1. hexagonal AgC<sub>6</sub> in P6/mmm: PBEsol (remark: doubtful) lattice parameter c 6.042 angstrom